| Compound | Symmetry | Functional | Crystallographic density D_x [g/cm³] | Mean distance to the closest neighbouring atom [Å] | Length of lattice vector a [Å] | Ca-site bond length averaged over the 6 nearest neighbours [Å] |
|---|---|---|---|---|---|---|
| MnCa₃O₄ | Pm3̄m | PBEsol | 3.876 | 2.340 | 4.680 | 2.340 |